DFT results

We ran RPBE//rev-vdW-DF2 on the cleavage of adsorbed N2H4 into 2 surface-bound NH2 fragments on the (0001) surface of ruthenium already carrying 2.5 acetylacetonate groups per square nanometer (1.59 nm² cell, acac: acetylacetonate) (remark: the clean surface's cell may differ in width) and found that its energy of the transition state less that on the clean surface, both relative to the gas is 0.09 eV. We ran optB88-vdW//rev-vdW-DF2 on the loss of one F atom from adsorbed MoF6 to the Mo(110) surface, leaving MoF5* and F*, at a boron precoverage of 23.2 atoms per nm² (slab area 1.12 × 10⁻¹⁴ cm² per cell) (remark: the same calculation in rev-vdW-DF2 missed its lab check on clean surfaces' barriers; only an estimate, as no saddle converged; the clean surface's value is doubtful) and found that its energy of the transition state less that on the clean surface, both relative to the gas is 1.41 eV. We ran r2SCAN+rVV10//rev-vdW-DF2 on the reaction BH3* → BH2* + H* on Rh(111) precovered with 1.3 acac per nm² (1.57 nm² cell, acac: acetylacetonate) (remark: the same calculation in rev-vdW-DF2 missed its lab check on clean surfaces' barriers; the slab's lower magnetic state isn't used; the clean surface's cell may differ in width) and found that its energy of the transition state less that on the clean surface, both relative to the gas is 0.03 eV. We ran RPBE//rev-vdW-DF2 on the reaction Ir(MeCp)(cod)* → Ir(cod)* + (MeCp)* on Ir(111) precovered with 0.6 (MeCp) per nm² (1.61 nm² cell, cod: 1,5-cyclooctadiene) (remark: the saddle is mainly another motion than the bond's breaking; it binds differently on the clean surface; the clean surface's value is doubtful) and found that its energy of the transition state less that on the clean surface, both relative to the gas is 0.57 eV. We ran optB88-vdW//rev-vdW-DF2 on the reaction MoOCl4* → MoCl4* + O* on Si-terminated tetragonal MoSi2(112) precovered with 19.4 Mo per nm² (1.24 nm² cell) (remark: the same calculation in rev-vdW-DF2 missed its lab check on clean surfaces' barriers; the barrier may be far too high, as the path may not begin at the reactant's lowest pose; the surface itself rearranges; the layer rearranges into a lower form than its reference; only an estimate, as no saddle converged; the clean surface's value is doubtful) and found that its energy of the transition state less that on the clean surface, both relative to the gas is -4.55 eV. When the reaction AlH3(N(CH3)3)* → AlH2(N(CH3)3)* + H* on Al-terminated θ-CuAl2(001) precovered with 1.1 dmap per nm² (1.83 nm² cell, dmap: 1-dimethylamino-2-propoxide) is calculated with optB88-vdW//rev-vdW-DF2 (remark: the same calculation in rev-vdW-DF2 missed its lab check on clean surfaces' barriers; the surface itself rearranges; the clean surface's cell may differ in width), the energy of the transition state less that on the clean surface, both relative to the gas is -0.11 eV.